Computed values

Mn2W7 (P-3m1) by PBEsol => ΔHf 0.13 eV/atom
LuPt2Al (Fm-3m) by HSE06 (remark: doubtful: the cell is unstable against strain in DFT) => elastic constant C11 166.6 GPa, elastic constant C12 142.8 GPa, elastic constant C44 -44.30 GPa
vanadium germanide (VGe2) (I4/mmm, No. 139) by r2SCAN => average DOS within approximately ±0.2 eV of the Fermi level 0.409 states/eV per atom, Fermi velocity averaged over the Fermi surface 5.158 10⁵ m/s, G_VRH 114.5 GPa, E_Hill 271.7 GPa, elastic constant C11 231.3 GPa, elastic constant C12 122.2 GPa
thallium lithium bismuth chloride (TlLi2BiCl6) (R-3, No. 148), pressurized to 0.5 GPa by HSE06 => V/N 28.9 Å³/atom
platinum vanadium tin sulfide (PtV2SnS8) (P2/m, No. 10) by rVV10 => ΔHf -0.64 eV/atom
C10H7N3 (P-1, No. 2), -1.2% biaxial strain parallel to (010) by rVV10 (remark: doubtful) => hole effective mass mh* harmonically averaged over directions 8.204 m₀
Zr2CN (C2/m, No. 12) by PET-OMAD-S (machine-learned potential) => ΔHf -1.52 eV/atom
RuAl3 (P63/mmc) by PET-MAD-S 1.6 (machine-learned potential) => V/N 15.2 Å³/atom